Computed values

compound, space group, system, theory, remark, result
N at the Σ3 symmetric tilt boundary with (111) boundary plane and [11̄0] tilt axis in fcc Cu, -, one solute per 0.66 nm² of boundary area, DFT-PBEsol, only its sign in r2SCAN was checked against measurements, "Rice-Wang ΔW_sep per solute, most favorable free-surface site on either side of the fracture (< 0 embrittling) -0.64 eV"
Pca2_1 HfO₂ (011) slab in vacuum (10 cation layers), -, "polar axis along c, clean surfaces", PBEsol on r2SCAN+rVV10 geometries, not checked against measurements; includes the effect of the field from its faces' net charge; it may have no barrier to the lower form; only metastable, slab energy in excess of the bulk crystal divided by the total area of both surfaces 1.857 J m-2; energy with respect to the bulk monoclinic (P21/c) phase 490.4 meV per cation
atomic H adsorbed on Rh(111) precovered with 2.5 (EtCp) per nm², -, 1.57 nm² cell, optB88-vdW//rev-vdW-DF2, the same calculation in rev-vdW-DF2 missed its lab check on clean surfaces, energy of formation from H₂(g) -0.34 eV
elementary step AlCl₂F* + * → AlClF* + Cl* on Al₃Ti(110) with Al termination, -, -, harmonic transition-state theory on RPBE//rev-vdW-DF2, -, "base-10 logarithm of the forward reaction rate constant in s⁻¹ at 200 °C 9.8; base-10 logarithm of the forward reaction rate constant in s⁻¹ at 300 °C 10.3; base-10 logarithm of the forward reaction rate constant in s⁻¹ at 400 °C 10.7; log10(k_rev/s⁻¹) at 300 °C, per site at unit coverages 11.7; common logarithm of the reaction probability per molecule striking the surface from the gas at 300 °C 0.0"
Ti adatom on Al/Ti-terminated Cmmm Al2Ti(010), -, "energetically favored termination of the ideal surface, Miller indices for a < b", RPBE, not checked against measurements; its lowest form is Ti on Al's site plus Al adatom; uses lower magnetic states in which it wasn't relaxed, "effective formation energy E_f,eff at T = 300 °C, referenced to the stoichiometric bulk 2.22 eV"
one Mo atom on free-standing monolayer 1H-MoTe2 with one Mo vacancy, -, -, r2SCAN+rVV10, this method missed its lab check, "Eb at the lowest-energy site, relative to the free atom (positive = bound) 9.87 eV; saddle-point energy for passing through, measured from the free-atom limit -2.88 eV; relative energy of the deepest site (zero: Mo atom in its bulk) -3.88 eV; ΔETS for passing through the sheet (ref. bulk Mo) 3.11 eV; energy at the most stable site relative to an adatom on the pristine sheet -8.83 eV; energy at the through-sheet saddle point with respect to an adatom on the defect-free sheet -1.84 eV"
Co solute at the (112̄2)[11̄00] symmetrical tilt grain boundary in hcp Ru, -, one solute per 0.95 nm² of boundary area, RPBE, the same calculation in r2SCAN missed its lab check, "minimum segregation energy over all sites, relative to a substitutional site in bulk Ru (negative if bound) -0.10 eV"
"SiOCH model surface of methylated a-SiO₂ (2.8 Si-CH₃/nm², 1.4 OH/nm²)", -, "reaction C4H10O3P* + H2 → BuPO3H2 + H* at a full inhibitor layer of butylphosphonic acid (bound by BuPO3H2 + OH* → PC4H10O3* + H2O; 0.7 per nm²), supercell area of 1.45 nm²", r2SCAN+rVV10, one patch of a glass that a learned potential made; the slab may have a lower form, d(H–Si) of the new bond in the product 1.47 Å
Ni₂Al₃, #164, "Ni on the Al site (NiAl), Wyckoff site with 1 equivalent positions per conventional cell, oriented site-symmetry symbol -3m.", RPBE + dilute-defect thermodynamics, not checked against measurements, "E_f^eff (300 °C, stoichiometric) 2.59 eV; apparent defect formation energy at 300 °C, 0.2 at.% excess Al 3.10 eV; apparent defect formation energy at 300 °C, 0.2 at.% excess Ni 1.72 eV"
"pyridine adsorbed on Si0.5Ge0.5(100)-(2×1), with one Cl on each dimer atom", -, "non-dissociative adsorption, θ = 0.82 nm⁻²", RPBE-D3//r2SCAN+rVV10, not checked against measurements; one random arrangement of the alloy; a bond of the surface opens, "adsorption energy, defined as E(adsorbate/surface) − E(surface) − E(free adsorbate) -0.25 eV"
Al_4 cluster on 1L-MoS₂, -, unreacted adsorbed state, r2SCAN+rVV10, this method missed its lab check, energy of the heaped or upright form less the flat-lying form 0.62 eV
"amorphous multicomponent oxide with In, Ga and Zn cations in a mole ratio of 1:3:2", -, "Ga atom (bonded to 4 O; 3.06 Å from the defect) at an O vacancy holding two H (charge +2; as one H on metal and a hydroxyl; the missing O was bonded to 2 In and 1 Ga; nearest metals Ga at 1.9 Å, In at 2.1 Å, In at 2.2 Å, Ga at 3.2 Å and Ga at 3.2 Å)", DFT-r2SCAN, "not checked against measurements; a learned potential made the glass; without the cell's charged background, about 0.2 eV higher per unit of positive charge; with the core hole its sign may differ", initial-state Ga 1s core-level binding energy shift relative to the Ga average in the defect-free film 0.26 eV; initial-state gallium 1s core-electron binding energy minus that of the same atom without the defect 0.28 eV
CHCHCCH adsorbed on Ni/Si-terminated NiSi(010) (axes b < a < c), -, -, rev-vdW-DF2, -, "d(C_ads–Si_surf), shortest 1.87 Å; d(C_ads–Ni_surf), shortest 2.21 Å; intra-adsorbate C–H bond length 1.10 Å; d_max(C-C) within the adsorbate 1.46 Å"
amorphous In-Ga-Zn oxide (In:Ga:Zn = 5:1:6), -, "H atom (neighbours Zn at 1.77 Å (which has 3 O), Zn at 1.78 Å (5 O), Zn at 1.80 Å (5 O); nearest O at 2.40 and 2.46 Å) at interstitial H (charge 0; as H on metal; nearest metals Zn at 1.8 Å, Zn at 1.8 Å, Zn at 1.8 Å, In at 2.9 Å and Zn at 3.3 Å)", LAK on r2SCAN geometries, a learned potential made the glass; the structure isn't a minimum in HSE06; this form is never the stable one in HSE06, integrated s spin density within the atom's PAW sphere 0.105 electrons
4H-silicon carbide, -, "F-O pair (Fᵢ–Oᵢ), 4H polytype, charge 0, spin 1/2, about Cs symmetry, nucleus: O with 1 C at 1.40 Å and 2 Si at 1.75 to 1.76 Å, part of the defect, 1.4 Å from the atom with the most spin", PBEsol on HSE06 geometries, this charge is never the stable one, isotropic hyperfine interaction with the oxygen-17 nucleus -26.3 MHz; anisotropic part b of the ¹⁷O hyperfine interaction (A∥ = a_iso + 2b) -9.51 MHz; ¹⁷O nuclear quadrupole coupling e²Qq/h 8.05 MHz; ∫(ρ↑ − ρ↓) dV over the atom's Voronoi cell 0.057 electrons
Mo(110) with half a monolayer of O adsorbed at three-fold hollows in a (2×1) pattern, -, "surface Mo atom (bonded to O and 10 Mo, and to N of the adsorbate; 0.9 Å below the adsorbate-free surface's top heavy atom) beside intact adsorbed HfCp(NMe2)3, at a coverage of 0.89/nm²", RPBE ΔSCF on r2SCAN+rVV10 geometries, "its lab check passed, but had no case like this; at best metastable, as a reacted form is lower", "EB(Mo 3d5/2) (EF = 0, calibrated to one experimental line) 228.08 eV; Mo 3d5/2 binding energy shift relative to the substrate peak 0.19 eV"
amorphous In-Ga-Zn oxide (In:Ga:Zn = 3:1:1), -, "O atom (neighbours Zn at 1.91 Å (which has 4 O), Zn at 2.03 Å (5 O), In at 2.16 Å (6 O), Zn at 2.28 Å (5 O)), defect-free, quenched sample 1, 1 eV broadening, energy scale calibrated to ZnO's measured peak", r2SCAN with a full core hole, such values missed their lab check; a learned potential made the glass, oxygen K-edge XAS onset (0.25 Mb cross-section threshold) 531.77 eV; spectral centroid Ec of the oxygen K-edge absorption in the range 528 to 548 eV 538.37 eV; energy of the 1st of 5 peaks in the oxygen K-edge X-ray absorption spectrum 534.3 eV; absorption peak position E_peak at the O K edge (peak 2 of 5) 537.7 eV; energy position of peak 3 of 5 in the O K-edge absorption spectrum 540.6 eV; photon energy of the 4th of 5 absorption maxima at the oxygen K edge 542.4 eV
Al3Hf, I4/mmm, "Cl on Al's site, the 4d Al site, D022 structure", RPBE, not checked against measurements, "E_f − E_f,min for Cl sites, Al-rich limit bounded by zero native defect formation energy 1.14 eV; E_f − E_f,min for Cl sites, Hf-rich limit bounded by zero native defect formation energy 0.49 eV; relative formation energy of Cl (most stable site = 0) at chemical potentials midway between the two limits 0.49 eV"
OH⁻-induced Si–Si cleavage of SiH₂(SiH₃)-SiH₃ in water (cluster model for Si), -, "explicit solvation by 3 further H2O, 1 mol dm⁻³ etchant, by an associative mechanism", LC-ωPBE-D3(BJ)/SMD//B3LYP-D4, this method missed its lab check; the change with temperature is unreliable, "log₁₀(k_TST/s⁻¹) per bond (80 °C, [etchant] = 1 M) 0.8"
CHNH adsorbed on the (101̄2) facet of TaSi₂ with Si as the terminating layer, -, -, rev-vdW-DF2, -, "d(C_ads–Si_surf), shortest 1.92 Å; d(C_ads–Ta_surf), shortest 2.32 Å; d(N_ads–Si_surf), shortest 1.85 Å; d(N_ads–Ta_surf), shortest 2.29 Å; intra-adsorbate C–H bond length 1.10 Å; intra-adsorbate C–N bond length 1.50 Å"
reaction ZrCl4* + Si* → ZrCl3* + SiCl* on Si-terminated ZrSi2(021) (axes c < a < b), -, -, RPBE//rev-vdW-DF2, -, activation barrier from reactants adsorbed at infinite separation 0.57 eV
"AlMe3 adsorbed on zinc-blende ZnS(110), with one H2S for each top Zn, a third of them split into SH and H", -, "coverage 0.82 per nm², intact", rev-vdW-DF2//r2SCAN+rVV10, not checked against measurements, energy of adsorption from one-half of an isolated hexamethyldialuminum molecule -0.41 eV
polar orthorhombic (Pca21) Hf0.5Zr0.5O2 with W on 12.5% of the cation sites and compensating vacancies on 6.25% of the cation sites, -, "stress-free, one quasi-random Zr14Hf12W4O64 cell, single domain, axis 1 the long one and 3 along the polarization as counted from fluorite", DFT-HSE06, "not checked against measurements; the polar phase is strongly distorted; uncertain, as one strain is very soft", piezoelectric charge constant d31 -33.3 pm/V; piezoelectric charge constant d32 6.9 pm/V; piezoelectric charge constant d15 -34.6 pm/V; piezoelectric charge constant d24 3.2 pm/V
the gas-phase dissociative ionization e⁻ + BH2Br → BH2 + Br⁺ + 2 e⁻, -, -, PBE0-D3(BJ)//ωB97X-D3(BJ), not checked against measurements, thermodynamic energy threshold E_thr at 0 K 16.29 eV